| formula | symmetry | system | theory | remark | result |
|---|---|---|---|---|---|
| a-InGaZnO₄ cooled at a rate of 3 × 10¹² K/s | - | O atom (bonded to 3 In and 1 Ga; to 2 In and 1 Ga without the defect; 2.59 Å from the defect) at interstitial H (charge -1; as H on metal; nearest metals Zn at 1.8 Å, In at 2.0 Å, Zn at 2.1 Å, Ga at 3.1 Å and Ga at 3.4 Å) | r2SCAN | such values missed their lab check; a learned potential made the glass; usually not the lowest form at this charge; includes a lasting rearrangement of the glass | ¹⁷O quadrupolar coupling constant C_Q 3.81 MHz; electric field gradient asymmetry parameter 0.76 |
| an isolated pair of neutral H and Kr atoms | - | lowest electronic state found, spin-unrestricted | scalar-relativistic r²SCAN | - | Nα − Nβ at R = 0.05 Å 1; Nα − Nβ at R = 0.07 Å 1; Nα − Nβ at R = 0.1 Å 1; Nα − Nβ at R = 0.125 Å 1; Nα − Nβ at R = 0.15 Å 1; Nα − Nβ at R = 0.2 Å 1 |
| bilayer α-In₂Se₃ with oppositely polarized layers (tetrahedral sides inward) in AcBbA BcCaB registry | - | in-plane lattice strained -2% along both axes, site letters run upward, cations lowercase and anions uppercase | HSE06-D3(BJ) on r²SCAN+rVV10 geometries | not checked against measurements; a layer's own planes slip at some shifts, so it may keep its form only by symmetry | electrostatic potential of the top vacuum region relative to the bottom one -5.2 mV |
| pristine Si(100) in the p(2×2) buckled-dimer reconstruction after an uptake of 8.5 F atoms nm⁻² | - | recoil ejection of F from the surface, F recoil perpendicular to and away from the surface, outermost site, 1 F–Si surface bond, cell area 1.18 nm², 0 K | r2SCAN | this method missed its lab check on differences between elements' cohesive energies | energy to remove a neutral F atom to infinity without relaxation 5.74 eV |
| gaseous Zn(allyl)2 | - | name: bis(allyl)zinc | binary-encounter-Bethe (BEB) theory on Hartree-Fock orbitals with an ωB97M-V threshold | not checked against measurements | electron-impact total ionization cross section (TICS) at 70 eV 17.8 Å²; electron-impact total ionization cross section (TICS) at 100 eV 17.4 Å²; electron-impact total ionization cross section (TICS) at 200 eV 14.0 Å²; electron-impact total ionization cross section (TICS) at 500 eV 8.45 Å²; electron-impact total ionization cross section (TICS) at 1000 eV 5.23 Å² |
| an O vacancy holding one H in amorphous In-Ga-Zn oxide (In:Ga:Zn = 3:1:2) | - | - | HISS | a learned potential made the glass; not checked against measurements; in r2SCAN it would probably ionise first at some sites | standard deviation across sites of the minimum activation energy for a single hop of H from a metal to a hydroxyl, in the +1 charge state 0.50 eV; standard deviation among sites of the lowest barrier to a single H jump between cations, q = +1 0.54 eV |
| amorphous SiO2 with 4.1 OH per nm² | - | reaction [C6H4N3]* + MoO2Cl2 → Cl* + [C6H4N3]MoO2Cl at a full inhibitor layer of benzotriazole (bound by benzotriazole + OH* → C6H4N3* + H2O; 2.1 per nm²), less one molecule per cell,, 1.45 nm² cell, gas at 10 Pa | transition-state theory on ωB97M-V//r²SCAN+rVV10 | not checked against measurements; an unconfirmed saddle; one patch of a glass that a learned potential made; the reference layer relaxed to a lower form; the separated products may be too high; the slab has a lower form; with estimated vibrations | log10 of the net rate per site in s⁻¹ at 250 °C, for this reaction in the absence of competing ones -6.3; log10 of the net rate per site in s⁻¹ at 400 °C, for this reaction in the absence of competing ones -5.0; log10 of the net rate per site in s⁻¹ at 550 °C, for this reaction in the absence of competing ones -4.1 |
| reaction 40/13 Al3Ta(s) + TaCp(CO)4(g) → 4/3 Al2O3(s) + 1.641 Al4C3(s) + 53/13 TaC(s) + 5/2 H2(g) | - | - | optB88-vdW//rev-vdW-DF2 | this method missed its lab check, putting depositions too far uphill | reaction energy from total electronic energies -20.74 eV; ΔrG at 200 °C, pi = 1 bar for every gas -21.12 eV; ΔrG at 300 °C, pi = 1 bar for every gas -21.04 eV; ΔrG at 400 °C, pi = 1 bar for every gas -20.98 eV |
| gaseous ZrF4(OMe2) | - | name: (dimethyl ether)tetrafluorozirconium | ωB97M-V//ωB97X-D3(BJ) | not checked against measurements; the ion is at best metastable | first VDE of the corresponding monoanion 1.05 eV |
| aqueous-phase Si–C bond cleavage by H2O in a Si(CH₃)₃-CH₃ cluster model of low-k organosilicate glass | - | 3 additional explicit water molecules, pure water, direct pathway without an adduct, not the lowest path found | r²SCAN-D4/SMD//B3LYP-D4 | this method missed its lab check | ΔG‡ at 25 °C (maximum rise in G from the reactants or any prior minimum) 219.0 kJ mol⁻¹ |
| dissociation of adsorbed CH₂N into CH₂* and N* on Si-terminated NiSi₂(111) | - | - | harmonic transition-state theory on RPBE//rev-vdW-DF2 | - | log10 of the rate constant of the forward reaction in s⁻¹ at 200 °C -6.5; log10 of the rate constant of the forward reaction in s⁻¹ at 300 °C -3.2; log10 of the rate constant of the forward reaction in s⁻¹ at 400 °C -0.9; log₁₀(k_−1/s⁻¹), reverse step, per site with θ = 1 for each reacting adsorbate, T = 300 °C 7.1 |
| gas-phase dissociative electron attachment e⁻ + In(tBu)2 → In(tBu) + tBu⁻ | - | - | r²SCAN-D4//ωB97X-D3(BJ) | not checked against measurements | thermochemical reaction threshold ΔE(0 K) 0.89 eV |
| ZnEt2 adsorbed on bare hexagonal La2O3(0001) | - | coverage 0.83 × 10¹⁴ cm⁻², molecular state | rev-vdW-DF2//r²SCAN+rVV10 | not checked against measurements | adsorption energy (negative if bound) -0.81 eV |
| amorphous form of AlOF | - | reaction Al* + NH3(g) → Al(NH3)* at a top Al atom (originally bonded to 4 F and 2 O), surface: rebuilt, cell area: 1.39 nm² | rev-vdW-DF2//r²SCAN+rVV10 | not checked against measurements; a state may be metastable; one site of one small amorphous model | reaction energy ΔE for taking up the ligand -1.12 eV |
| HF-induced splitting of Si(OSiH₃)(OH)₂-OSiH₃ (SiO₂ model cluster) at its Si–O bond under aqueous conditions | - | no further explicit waters, etchant at 1 mol/L, an alternative to the lowest path found, associative path | r²SCAN-D4/SMD//B3LYP-D4 | this method missed its lab check | ΔG‡ at 25 °C (maximum rise in G from the reactants or any prior minimum) 93.0 kJ mol⁻¹ |
| amorphous Ga-Zn oxide (Ga:Zn = 1:1) | - | O atom (neighbours Zn at 1.95 Å (which has 4 O), Ga at 1.97 Å (4 O), Zn at 2.00 Å (4 O), Ga at 2.01 Å (4 O); 2.06 Å from the defect) at an O vacancy (charge +2; the missing O was bonded to 1 Ga and 2 Zn; nearest metals Ga at 1.8 Å, Zn at 2.1 Å, Zn at 2.2 Å, Ga at 3.2 Å and Zn at 3.5 Å) | HSE06 ΔSCF on r²SCAN geometries | not checked against measurements; a learned potential made the glass; without the cell's charged background, about 0.2 eV higher per unit of positive charge | O 1s chemical shift in binding energy, referenced to the average of all O sites in the defect-free film 1.43 eV |
| the reaction CCN* → C2* + N* on Si-terminated C54-TiSi2(111) | - | - | rev-vdW-DF2 | the surface itself rearranges; a much lower path may exist | C–N distance in the transition state, breaking bond 1.82 Å; rigid-slab imaginary frequency at the first-order saddle point, given as a positive number 476 cm-1; net Bader charge of the adsorbate at the transition state -3.69 e; E_ZPE(TS) − E_ZPE(IS) -0.05 eV |
| clean (110) surface of molybdenum | - | Br atom (bonded to H, and to 2 Mo of the surface) of intact adsorbed HBr, areal coverage of 0.89 per square nanometer | PBEsol ΔSCF on r²SCAN+rVV10 geometries | not checked against measurements; at best metastable, as a reacted form is lower | Br 3d5/2 core-electron binding energy shift (ΔCEBE) relative to Br bound to H in an isolated HBr molecule once the adsorbate-free substrate's work function is added -1.66 eV |
| the reaction CH3NH* → CH2NH* + H* on Ni(111) | - | - | r²SCAN+rVV10//rev-vdW-DF2 | the same calculation in rev-vdW-DF2 missed its lab check | activation energy from the adsorbed reactant 0.71 eV |
| otherwise H-passivated Ge(001)-2×1 surface | - | reaction CH3* + H* → CH4(g) (recombinative desorption) at the two atoms of one dimer (Ge-CH3 and Ge-H), periodic surface cell, 2.56 nm² | HSE06-D3(BJ)//r²SCAN+rVV10 with a ωB97M-V cluster correction | r2SCAN+rVV10 missed its lab check on barriers | forward activation energy 2.74 eV; reverse barrier height with respect to the products in their adsorbed state 1.79 eV |
| free-standing (001) slab of tetragonal (P42/nmc) HfO₂ with 8 cation layers | - | indices w.r.t. 3.6×3.6×5.2 Å cell, O swapped for 2 F on both sides, 2× per side per 25 Å² | r²SCAN+rVV10 | not checked against measurements; the film left that phase as it relaxed, and what it became depends on the search | average nearest-neighbour bond length in cation plane 1 counted inwards from the surface (mean of upper and lower faces) 2.144 Å; average nearest-neighbour bond length in cation plane 2 counted inwards from the surface (mean of upper and lower faces) 2.131 Å; average nearest-neighbour bond length in cation plane 3 counted inwards from the surface (mean of upper and lower faces) 2.155 Å; average nearest-neighbour bond length in cation plane 4 counted inwards from the surface (mean of upper and lower faces) 2.147 Å |
| a single Mo adatom on bare β-Mo2N(001) | - | - | RPBE | the same calculation in r2SCAN+rVV10 missed its lab check on barriers; the adatom is metastable, as it's lower once it enters or rearranges the surface | hopping barrier along the easiest diffusion direction 0.596 eV |
| a-Ga-Zn-O (cation ratio Ga:Zn = 5:1) | - | Ga atom (neighbours O at 1.82, 1.83, 1.86 and 1.89 Å; nearest metal Ga at 2.90 Å; 4.24 Å from the defect) at an O vacancy holding one H (charge 0; as H on metal; the missing O was bonded to 2 Ga and 1 Zn; nearest metals Ga at 1.7 Å, Ga at 1.8 Å, Zn at 2.4 Å, Ga at 2.9 Å and Ga at 3.1 Å) | r2SCAN | a learned potential made the glass; this form is never the stable one in HSE06 | l = 0 component of the spin population in the atom's PAW augmentation sphere 0.001 electrons; p-orbital spin population in the atom's PAW sphere 0.002 electrons; atomic d spin population ρd within the PAW radius 0.001 electrons |
| w-Al₀.₆₇Sc₀.₃₃N:La with La at 8.33% of cation sites | - | (0001) epitaxial film, biaxial strain of +1%, alloy modelled by one Al₂₈Sc₁₆La₄N₄₈ SQS, spatially uniform P reversal passing through hexagonal BN-like layers | LDA | the same calculation in r2SCAN+rVV10 missed its lab check; real films switch at far lower fields | Ec (intrinsic, max. path slope, forward) 20.2 MV/cm; intrinsic coercive field from max. dE/dP along the path, backward switching 21.1 MV/cm |
| tetragonal (P42/nmc) HfO2 with Y on 6.25% of the cation sites, compensating vacancies on 1.56% of the O sites and uncompensated vacancies on 3.12% of the O sites | - | stress-free, one quasi-random Hf30Y2O61 cell | r²SCAN+rVV10 | - | unit-cell volume per cation site 33.00 Å³ |
| hydroxylated monoclinic ZrO2(-111), with 4.5 bridging OH per nm² | - | reaction O-H* + Hf(NMe2)4 → O-Hf(NMe2)3* + HNMe2 (Hf(NMe2)4 = tetrakis(dimethylamido)hafnium) at a full inhibitor layer of bis(dimethylamino)dimethylsilane (bound by SiMe2(NMe2)2 + H* → SiC4H12N* + C2H7N; 2.3 per nm²), less one molecule per cell,, 1.33 nm² cell, gas at 10 Pa | transition-state theory on HSE06-D3(BJ)//r²SCAN+rVV10 | not checked against measurements; with estimated vibrations | activation energy for reaction out of the adsorbed state from the Arrhenius equation at 250 °C 0.46 eV; log10 of the surface reaction rate constant relative to the adsorbed state, k in s⁻¹, T = 250 °C 8.7; log10 of the reverse rate constant in s⁻¹ at 250 °C 8.3; base-10 logarithm of the reactive sticking coefficient, 250 °C 0.0 |
| zinc-blende AlAs | F4̄3m | Li dopant on an Al site (LiAl) | HSE06 | - | PL FWHM (300 K, electron capture, initial charge -1) 0.32 eV |
| Si₂ON₂ | Cmc2₁ | vanadium dopant on a Si site | DD-RSH-CAM | - | closest vanadium–oxygen distance, charge state +1 1.70 Å; distance of the V atom from the lattice site, charge +1 0.03 Å; closest vanadium–oxygen distance, charge state 0 1.74 Å; distance of the V atom from the lattice site, charge 0 0.09 Å; closest vanadium–oxygen distance, charge state -1 1.80 Å; distance of the V atom from the lattice site, charge -1 0.17 Å |
| gaseous Sb(SiMe3)⁻ | - | doublet, anion of: (trimethylsilyl)antimony | ωB97X-D3(BJ) | - | Sb–Si distance 2.486 Å |
| gas-phase dissociative electron attachment e⁻ + La(OMe) → La + OCH3⁻ | - | - | PBE0-D3(BJ)//ωB97X-D3(BJ) | not checked against measurements; an atom's spin-orbit lowering may be too small | thermochemical reaction threshold ΔE(0 K) 3.35 eV |
| dissociative (e,2e) reaction of gas-phase WH₂Cl leading to atomic Cl and rearranged WH₂⁺ | - | - | CCSD(T)//ωB97X-D3(BJ) | not checked against measurements | thermochemical reaction threshold ΔE(0 K) 12.61 eV |
| GaP | F4̄3m | (111) ESF | HSE06 on r²SCAN geometries | not checked against measurements | planar fault energy 35.8 mJ/m² |